Computed values

According to DFT-r2SCAN, a zinc-for-lithium substitution (Zn_{Li}) in LiSbF6 in R-3, no. 148 (site fraction 1/4) has a volumetric strain based on volume per atom of 3.018 %.